Simulation summary

Task: estimate the DD-PBE0 on HSE06 geometries result for Ta replacing Hf (Ta_{Hf}) in ordered Hf0.5Zr0.5O2 (#7) (polar orthorhombic phase, Hf and Zr in alternate (001) planes, charge -2, spin 1/2, about C1 symmetry, nucleus: Ta with 6 O at 2.06 to 2.36 Å, part of the defect and with the most spin) (remark: this charge is never the stable one).
Answer: Voronoi spin population of the atom 0.602 electrons

Task: estimate the r²SCAN+rVV10 result for a C atom (in C2H6Al; bonded to 3 H and Al; C-Al 2.02 Å) of the adsorbed product of the step AlHMe2 → AlMe2* + H* on bare Co(0001) (coverage 1.19 per nm²) (remark: the product may have lower forms).
Answer: bond length d(C-H) 1.10 angstrom and perpendicular height above the outermost heavy atom of the adsorbate-free substrate 2.6 angstrom

Q: What does TASK give for near-interface N vacancy in Si3N4/GaN(1-100) (site in the amorphous Si3N4 film, 2.5 Å off interface 2, CN = 3 (Si)) (remark: one site in one model; shallow levels aren't counted)?
A: The stable charge state at the VBM of GaN is 3 e and the lowest-energy charge state with the Fermi level at the GaN CBM is 0.00 e.

Q: What does PBEsol give for Bi_4 cluster on the bare buckled-dimer Si(100) surface in its p(2×2) cell (before reaction with the surface) (remark: the same calculation in r2SCAN+rVV10 missed its lab check)?
A: The E_upright/heaped − E_flat is 0.70 eV.